MgGeAs₂ (space group I-42d, tetragonal) was studied in PBEsol, where its average volume per atom equals 25 Å³ per atom.
A (11-22) slab of Sc₅MgGa₃ (space group P6₃/mcm, hexagonal) was studied in r2SCAN, where its surface energy γ equals 1.4 J/m^2.
Within r2SCAN, AuZnAl (space group F-43m, cubic) is found to have a formation energy from the elements of -0.3 eV/atom.
Within a hydrogen-like model (on r2SCAN+rVV10's band mass), interstitial B in BiSbTe3 (space group R3m) (remark: a hydrogen-like estimate) is found to have an E_C − E_D of 0.00 eV.
Within the study of adsorption in HSE06 (starting from r2SCAN's structures), a (01-12) slab of Y₅Ti₃N₈ (space group R-3m, rhombohedral) (remark: on one of two sides that nearly tie) is found to have a HSE06-calculated oxygen adsorption energy ΔE_O of -0.733 eV.
The point defect Znᵢ in orthorhombic Y₂TiO₅ (space group Pnma, orthorhombic) was studied in the study of a defect (r2SCAN, against HSE06's band edges), where its ΔH_f of the defect at E_F = E_VBM + E_g/2 in its most favorable growth limit equals 1.04 eV and its formation energy of the interstitial with the Fermi level at midgap, referenced to the pure element equals 1.04 eV.
The (201) surface of beta1-NiZn (space group P4/mmm) (no spin) was studied in r2SCAN, where its work function φ equals 4.3 eV.
Within r2SCAN+rVV10, Y5InTe4 (space group I4/m) is found to have a bulk modulus B_0 of 63 GPa.